Zr2Co2Al (Immm), (010) surface, 10.4 Å film by DFT (LDA) (remark: doubtful: it includes the strain energy of another functional's geometry) => surface energy 2.37 J/m²
Ta3WMo2 (P4/mmm), (110) surface, 4.5 Å film by GAM (remark: doubtful: it includes the strain energy of another functional's geometry) => surface energy 3.41 J/m²
HgPt(110) (P4/mmm, tetragonal), slab thickness = 16.8 Å by WC (remark: doubtful: it includes the strain energy of another functional's geometry) => surface energy 1.10 J/m²
InPd2(110) (C2/m, monoclinic), slab thickness = 14.7 Å by BEEF-vdW (remark: doubtful: it includes the strain energy of another functional's geometry) => surface energy 1.24 J/m²